Simulation summary

Na4Ce3SnS8 in R-3m, rhombohedral / r2SCAN meta-GGA / magnetization M 0.04 μB/atom
Fe2Co in P-1 / r2SCAN meta-GGA / magnetization M 2.42 μB/atom
Na2CuMnS4 in C2 / r2SCAN meta-GGA / magnetization M 0.25 μB/atom
K2Ca2NpO6 in C2/m / r²SCAN+U / magnetization M 0.09 μB/atom
Na3PuO4(OH)2 in Fdd2, orthorhombic / r²SCAN+U / magnetization M 0.08 μB/atom
W5MoCr4 in P4/mmm / r2SCAN meta-GGA / magnetization M 0.03 μB/atom
V4Ru5Zn in P4/mmm / r2SCAN meta-GGA / magnetization M 0.15 μB/atom
CaCoO3 in C2/c / r²SCAN+U / magnetization M 0.00 μB/atom